Simulation summary

aqueous-phase scission of the silicon–oxygen bond in SiF3-OSi(OH)3 (a molecular model for SiO2) by the NH2O⁻ ion (explicit solvation by 3 further H2O, 1 mol dm⁻³ etchant, by an associative mechanism) was studied in ωB97M-V/C-PCM//B3LYP-D4 (remark: this method missed its lab check), where its Gibbs free energy of activation ΔG‡ at 25 °C for the greatest climb from the reactants or any previously reached minimum (whether or not on the path) equals 55.1 kJ/mol and its base-10 logarithm of the per-bond Eyring rate in s⁻¹ at 25 °C and an etchant concentration of 1 mol L⁻¹ equals 3.1.

Within LC-ωPBE-D3(BJ)/SMD//B3LYP-D4, the splitting of the Si(OH)2-Si bond by H2O at a (100)-type edge atom of a water-solvated ten-atom silicon cage with dangling bonds saturated by hydrogen (model with 3 extra explicit waters, reacting directly in pure water without forming an adduct) (remark: this method missed its lab check) is found to have a largest free energy barrier at 25 °C measured from the reactants or any preceding minimum of 81.8 kJ/mol and a log10 k (Eyring, per bond, k in s⁻¹, 25 °C, pure water) of -1.5.

Within PBE0-D3(BJ)/SMD//B3LYP-D4, H3O⁺-assisted cleavage of the Si–N bond by HF in water for the Si(NH2)3-N(CH3)SiH3 cluster model of SiCN (extra explicit H2O: 3, etchant: 1 mol/L, preassociated, mechanism: associative, path: alternative to lowest found) (remark: this method missed its lab check; ωB97M-V's Si-N barriers are far below those from measured etch rates) is found to have a largest free energy barrier at 25 °C measured from the reactants or any preceding minimum of 43.1 kJ/mol.

the splitting of the SiH2-Si bond by H2O at a (100)-type edge atom of a water-solvated ten-atom silicon cage with dangling bonds saturated by hydrogen (model with 3 extra explicit waters, reacting directly in pure water without forming an adduct) was studied in LC-ωPBE-D3(BJ)/SMD//B3LYP-D4 (remark: this method missed its lab check; rough, as its top isn't a saddle), where its largest free energy barrier at 25 °C measured from the reactants or any preceding minimum equals 144.1 kJ/mol and its log10 k (Eyring, per bond, k in s⁻¹, 25 °C, pure water) equals -12.5.

Within ωB97M-V/C-PCM//B3LYP-D4, aqueous-phase scission of the silicon–oxygen bond in Si(OH)F2-OSiH3 (a molecular model for SiO2) by the HF2⁻ ion (3 additional explicit waters, etchant concentration 1 mol/L, associative mechanism, alternative to the lowest-energy path located) (remark: this method missed its lab check) is found to have a largest free energy barrier at 25 °C measured from the reactants or any preceding minimum of 40.9 kJ/mol.

Si(OSiH3)3-Cl + HF2⁻ (aqueous Si–Cl cleavage, cluster model of residual Cl in SiO2) (explicit solvation by 3 further H2O, 1 mol dm⁻³ etchant, by an associative mechanism) was studied in PBE0-D3(BJ)/SMD//B3LYP-D4 (remark: this method missed its lab check), where its largest free energy barrier at 25 °C measured from the reactants or any preceding minimum equals 51.0 kJ/mol and its base-10 logarithm of the per-bond Eyring rate in s⁻¹ at 25 °C and an etchant concentration of 1 mol L⁻¹ equals 3.9.

Within r2SCAN-D4/SMD//B3LYP-D4, the H3PO4-facilitated rupture of the Si–N linkage Si(OH)2-NH by H2O in a cyclic Si(OH)2NH(SiH2NH)2 cluster model of silicon nitride under aqueous conditions (explicit solvation by 3 further H2O, 1 mol dm⁻³ etchant, by an associative mechanism) (remark: this method missed its lab check; ωB97M-V's Si-N barriers are far below those from measured etch rates) is found to have a largest free energy barrier at 25 °C measured from the reactants or any preceding minimum of 37.9 kJ/mol and a base-10 logarithm of the per-bond Eyring rate in s⁻¹ at 25 °C and an etchant concentration of 1 mol L⁻¹ of 6.2.

Within PBE0-D3(BJ)/SMD//B3LYP-D4, the cleavage of the Ga–Sb bond by HCl in water for the GaCl2(H2O)-SbH2 cluster model of GaSb (pathway with the new ligand coordinating to the metal first, 3 additional explicit waters, preformed etchant complex at 1 mol/L) (remark: this method missed its lab check; the metal has fewer neighbors than in many solids, so may react far more easily than its film; the metal may hold too few waters; ωB97M-V's barriers on metals are below measured ones) is found to have a largest free energy barrier at 25 °C measured from the reactants or any preceding minimum of 69.1 kJ/mol and a lg(k/s⁻¹) per bond from Eyring theory at 25 °C and c(preassociated etchant) = 1 mol/L of 0.7.

Within PBE0-D3(BJ)/SMD//B3LYP-D4, the aqueous oxidation of the Si-Ge bond of SiH2(GeH3)-GeH3 (a cluster model of SiGe) by H2O2 (3 further explicit waters, etchant at 1 mol/L, multistep oxidation) (remark: this method missed its lab check; ωB97M-V's barriers for Ge and SiGe are far above those from measured etch rates) is found to have a largest free energy barrier at 25 °C measured from the reactants or any preceding minimum of 115.1 kJ/mol and a base-10 logarithm of the per-bond Eyring rate in s⁻¹ at 25 °C and an etchant concentration of 1 mol L⁻¹ of -7.4.

Within r2SCAN-D4/SMD//B3LYP-D4, the aqueous cleavage of the Si-O bond of Si(OSiH3)2F-OSiH3 (a cluster model of SiO2) by H2SO4 (3 further explicit waters, etchant at 1 mol/L, its parts already together, associative path) (remark: this method missed its lab check) is found to have a largest free energy barrier at 25 °C measured from the reactants or any preceding minimum of 74.7 kJ/mol and a lg(k/s⁻¹) per bond from Eyring theory at 25 °C and c(preassociated etchant) = 1 mol/L of -0.3.

Si–N bond rupture upon H3PO4 attack on the silicon nitride model compound Si(NH2)3-NH2 in aqueous media (3 additional explicit waters, etchant concentration 1 mol/L, associative mechanism, alternative to the lowest-energy path located) was studied in ωB97M-V/SMD//B3LYP-D4 (remark: this method missed its lab check; ωB97M-V's Si-N barriers are far below those from measured etch rates), where its largest free energy barrier at 25 °C measured from the reactants or any preceding minimum equals 43.2 kJ/mol.

Si–N bond cleavage by aqueous H2F3⁻ in the silicon nitride cluster model Si(NH2)2(OH)-NHSiH3 (explicit solvation by 3 further H2O, 1 mol dm⁻³ etchant, by an associative mechanism) was studied in r2SCAN-D4/SMD//B3LYP-D4 (remark: this method missed its lab check; probably overstates the barrier, as another protonated group would leave first; ωB97M-V's Si-N barriers are far below those from measured etch rates), where its largest free energy barrier at 25 °C measured from the reactants or any preceding minimum equals 42.6 kJ/mol and its base-10 logarithm of the per-bond Eyring rate in s⁻¹ at 25 °C and an etchant concentration of 1 mol L⁻¹ equals 5.3.

Within LC-ωPBE-D3(BJ)/SMD//B3LYP-D4, the aqueous reaction in which HO2⁻ oxidizes the silicon–silicon bond of SiF2-Si on an edge of the hydrogen-capped ten-silicon cage representing the silicon (100) face (3 additional explicit waters, etchant concentration 1 mol L⁻¹, via a stepwise oxidation mechanism, not the lowest route located) (remark: this method missed its lab check; rough, as a constrained structure stands in for a saddle) is found to have a largest free energy barrier at 25 °C measured from the reactants or any preceding minimum of 42.7 kJ/mol.

Si-Si bond oxidation by HOCl in water (silicon cluster model Si(SiH3)2(OH)-SiH3) (3 additional explicit water molecules, 1 M etchant, single-step oxidation) was studied in r2SCAN-D4/SMD//B3LYP-D4 (remark: this method missed its lab check), where its largest free energy barrier at 25 °C measured from the reactants or any preceding minimum equals 52.7 kJ/mol and its base-10 logarithm of the per-bond Eyring rate in s⁻¹ at 25 °C and an etchant concentration of 1 mol L⁻¹ equals 3.6.

the aqueous cleavage of the Hf-O bond of HfF3-OSi(OH)3 (a cluster model of a silicate of Hf) by H3PO4 (3 further explicit waters, etchant at 1 mol/L, a path on which the metal first binds the new group) was studied in ωB97M-V/C-PCM//B3LYP-D4 (remark: this method missed its lab check; rough, as its top isn't a saddle; the metal has fewer neighbors than in many solids, so may react far more easily than its film; the metal may hold too few waters; ωB97M-V's barriers on metals are below measured ones; forms with a further bridge, which can be much lower, were left out), where its largest free energy barrier at 25 °C measured from the reactants or any preceding minimum equals 95.8 kJ/mol and its base-10 logarithm of the per-bond Eyring rate in s⁻¹ at 25 °C and an etchant concentration of 1 mol L⁻¹ equals -4.0.

Within ωB97M-V/SMD//B3LYP-D4, Si–Si bond cleavage in the silicon cluster model SiH2(SiH3)-SiH3 by aqueous HO2⁻ with the O–O bond left intact (explicit solvation by 3 further H2O, 1 mol dm⁻³ etchant, by an associative mechanism) (remark: this method missed its lab check; rough, as its top isn't a saddle) is found to have a largest free energy barrier at 25 °C measured from the reactants or any preceding minimum of 62.2 kJ/mol, a base-10 logarithm of the per-bond Eyring rate in s⁻¹ at 25 °C and an etchant concentration of 1 mol L⁻¹ of 1.9 and a per-bond log_10(k_TST/L mol⁻¹ s⁻¹) at 25 °C in the dilute limit of 1.9.

Within LC-ωPBE-D3(BJ)/SMD//B3LYP-D4, the wet chemical oxidation of the Si-Si bond in silicon (cluster model Si(OH)3-SiH3) by aqueous ClO⁻ (3 additional explicit water molecules, 1 M etchant, single-step oxidation) (remark: this method missed its lab check) is found to have a largest free energy barrier at 25 °C measured from the reactants or any preceding minimum of 43.5 kJ/mol and a base-10 logarithm of the per-bond Eyring rate in s⁻¹ at 25 °C and an etchant concentration of 1 mol L⁻¹ of 5.2.

the aqueous cleavage of the Si-O bond of Si(OSiH3)(OH)2-OSiH3 (a cluster model of SiO2) by two HF (3 further explicit waters, etchant at 1 mol/L, its parts already together, an alternative to the lowest path found, associative path) was studied in r2SCAN-D4/SMD//B3LYP-D4 (remark: this method missed its lab check), where its largest free energy barrier at 25 °C measured from the reactants or any preceding minimum equals 59.2 kJ/mol.

Within PBE0-D3(BJ)/SMD//B3LYP-D4, the aqueous cleavage of the Si-O bond of Si(CH3)3-OSi(OH)3 (a cluster model of a silylated oxide or low-k film) by F⁻ (3 further explicit waters, etchant at 1 mol/L, associative path) (remark: this method missed its lab check) is found to have a largest free energy barrier at 25 °C measured from the reactants or any preceding minimum of 97.6 kJ/mol and a base-10 logarithm of the per-bond Eyring rate in s⁻¹ at 25 °C and an etchant concentration of 1 mol L⁻¹ of -4.3.

the aqueous cleavage of the Si-C bond of Si(OH)3-CH3 (a cluster model of a low-k organosilicate) by HF with H3O⁺ (3 further explicit waters, etchant at 1 mol/L, its parts already together, an alternative to the lowest path found, dissociative path) was studied in DLPNO-CCSD(T)/CBS//B3LYP-D4 plus ωB97M-V/SMD solvation (remark: this method missed its lab check), where its largest free energy barrier at 25 °C measured from the reactants or any preceding minimum equals 172.3 kJ/mol.

Within ωB97M-V/C-PCM//B3LYP-D4, B–O bond scission via acidic hydrolysis with H3O⁺(aq) in the B(OH)2–OSi(OH)3 cluster model of borosilicate glass (3 additional explicit waters, etchant concentration 1 mol/L, associative mechanism, alternative to the lowest-energy path located) (remark: this method missed its lab check; probably too high, as the hydronium must stay beside the bond) is found to have a largest free energy barrier at 25 °C measured from the reactants or any preceding minimum of 81.6 kJ/mol.

Within DLPNO-CCSD(T)/CBS//B3LYP-D4 plus ωB97M-V/SMD solvation, the aqueous cleavage of the Si-C bond of Si(OH)3-CH2OH (a cluster model of a low-k film, as made or after a plasma) by OH⁻ (explicit solvation by 3 further H2O, 1 mol dm⁻³ etchant, by an associative mechanism) (remark: this method missed its lab check) is found to have a largest free energy barrier at 25 °C measured from the reactants or any preceding minimum of 113.6 kJ/mol and a base-10 logarithm of the per-bond Eyring rate in s⁻¹ at 25 °C and an etchant concentration of 1 mol L⁻¹ of -7.1.

the aqueous cleavage of the Hf-O bond of Hf(OH)3-OSi(OH)3 (a cluster model of a silicate of Hf) by HCl (3 further explicit waters, etchant at 1 mol/L, its parts already together, a path on which the metal first binds the new group) was studied in r2SCAN-D4/SMD//B3LYP-D4 (remark: this method missed its lab check; rough, as its top isn't a saddle; the metal has fewer neighbors than in many solids, so may react far more easily than its film; the metal may hold too few waters; ωB97M-V's barriers on metals are below measured ones; forms with a further bridge, which can be much lower, were left out), where its largest free energy barrier at 25 °C measured from the reactants or any preceding minimum equals 67.1 kJ/mol and its lg(k/s⁻¹) per bond from Eyring theory at 25 °C and c(preassociated etchant) = 1 mol/L equals 1.0.

Within LC-ωPBE-D3(BJ)/SMD//B3LYP-D4, the aqueous cleavage of the Ta-O bond of TaO(OH)2-OTaO(OH)2 (a cluster model of Ta2O5) by HF2⁻ with NH4⁺ (3 further explicit waters, etchant at 1 mol/L, its parts already together, a path on which the metal first binds the new group) (remark: this method missed its lab check; rough, as its top isn't a saddle; the metal has fewer neighbors than in many solids, so may react far more easily than its film; the metal may hold too few waters; ωB97M-V's barriers on metals are below measured ones; forms with a further bridge, which can be much lower, were left out) is found to have a largest free energy barrier at 25 °C measured from the reactants or any preceding minimum of 70.0 kJ/mol and a lg(k/s⁻¹) per bond from Eyring theory at 25 °C and c(preassociated etchant) = 1 mol/L of 0.5.

the wet chemical oxidation of the Si-Si bond in silicon (cluster model Si(SiH3)F2-SiH3) by aqueous ClO⁻ (stepwise oxidation mechanism, 3 additional explicit waters, etchant concentration 1 mol/L) was studied in LC-ωPBE-D3(BJ)/SMD//B3LYP-D4 (remark: this method missed its lab check; rough, as its top isn't a saddle), where its Gibbs free energy of activation ΔG‡ at 25 °C for the greatest climb from the reactants or any previously reached minimum (whether or not on the path) equals 47.8 kJ/mol and its base-10 logarithm of the per-bond Eyring rate in s⁻¹ at 25 °C and an etchant concentration of 1 mol L⁻¹ equals 4.4.

Within DLPNO-CCSD(T)/CBS//B3LYP-D4 plus ωB97M-V/SMD solvation, the aqueous cleavage of the Ga-N bond of [Ga(OH)3-NH2]⁻ (a cluster model of GaN in an alkali) by F⁻ (explicit solvation by 3 further H2O, 1 mol dm⁻³ etchant, mechanism in which the metal first coordinates the new ligand) (remark: this method missed its lab check; continuum solvation is poor at so high a charge; the metal has fewer neighbors than in many solids, so may react far more easily than its film; the metal may hold too few waters; ωB97M-V's barriers on metals are below measured ones) is found to have a largest free energy barrier at 25 °C measured from the reactants or any preceding minimum of 58.8 kJ/mol and a base-10 logarithm of the per-bond Eyring rate in s⁻¹ at 25 °C and an etchant concentration of 1 mol L⁻¹ of 2.5.

Within ωB97M-V/C-PCM//B3LYP-D4, the wet-etch step in which aqueous HF2⁻ breaks the Si-H bond of the silicon model cluster SiH(SiH3)2-H (explicit solvation by 4 further H2O, 1 mol dm⁻³ etchant, by an associative mechanism) (remark: this method missed its lab check) is found to have a largest free energy barrier at 25 °C measured from the reactants or any preceding minimum of 79.9 kJ/mol and a base-10 logarithm of the per-bond Eyring rate in s⁻¹ at 25 °C and an etchant concentration of 1 mol L⁻¹ of -1.2.

Within ωB97M-V/SMD//B3LYP-D4, the aqueous cleavage of the Si-O bond of Si(OSiH3)(OH)2-OSiH3 (a cluster model of SiO2) by F⁻ with NH4⁺ (3 further explicit waters, etchant at 1 mol/L, its parts already together, associative path) (remark: this method missed its lab check) is found to have a largest free energy barrier at 25 °C measured from the reactants or any preceding minimum of 64.5 kJ/mol and a lg(k/s⁻¹) per bond from Eyring theory at 25 °C and c(preassociated etchant) = 1 mol/L of 1.5.

Within ωB97M-V/C-PCM//B3LYP-D4, aqueous-phase scission of the germanium–silicon bond in GeF3-SiH3 (a molecular model for SiGe) by the HF2⁻ ion (explicit solvation by 3 further H2O, 1 mol dm⁻³ etchant, by an associative mechanism) (remark: this method missed its lab check; ωB97M-V's barriers for Ge and SiGe are far above those from measured etch rates) is found to have a largest free energy barrier at 25 °C measured from the reactants or any preceding minimum of 136.5 kJ/mol and a base-10 logarithm of the per-bond Eyring rate in s⁻¹ at 25 °C and an etchant concentration of 1 mol L⁻¹ of -11.1.

Within LC-ωPBE-D3(BJ)/SMD//B3LYP-D4, the breaking of the Y-O bond in a cluster model of Y2O3, YCl2(H2O)-OY(OH)2(H2O), by aqueous H2O2 along a pathway that preserves the latter's O-O bond (explicit solvation by 3 further H2O, 1 mol dm⁻³ etchant, mechanism in which the metal first coordinates the new ligand) (remark: this method missed its lab check; the metal has fewer neighbors than in many solids, so may react far more easily than its film; the metal may hold too few waters; ωB97M-V's barriers on metals are below measured ones; forms with a further bridge, which can be much lower, were left out) is found to have a largest free energy barrier at 25 °C measured from the reactants or any preceding minimum of 37.2 kJ/mol and a base-10 logarithm of the per-bond Eyring rate in s⁻¹ at 25 °C and an etchant concentration of 1 mol L⁻¹ of 6.3.

the silicon nitride wet-etch step in which aqueous H3O⁺ breaks the Si-N bond of the model cluster Si(NH2)(OH)2-NHSiH3 by acid hydrolysis (explicit solvation by 3 further H2O, 1 mol dm⁻³ etchant, by an associative mechanism) was studied in ωB97M-V/SMD//B3LYP-D4 (remark: this method missed its lab check; ωB97M-V's Si-N barriers are far below those from measured etch rates), where its largest free energy barrier at 25 °C measured from the reactants or any preceding minimum equals 19.1 kJ/mol and its base-10 logarithm of the per-bond Eyring rate in s⁻¹ at 25 °C and an etchant concentration of 1 mol L⁻¹ equals 9.5.

Within ωB97M-V/C-PCM//B3LYP-D4, the aqueous cleavage of the Si-O bond of Si(OH)3-OH by HF with acetic acid (reactants plus 3 explicit H2O, preformed etchant complex conc. 1 M, associative mechanism) (remark: this method missed its lab check) is found to have a largest free energy barrier at 25 °C measured from the reactants or any preceding minimum of 54.8 kJ/mol and a lg(k/s⁻¹) per bond from Eyring theory at 25 °C and c(preassociated etchant) = 1 mol/L of 3.2.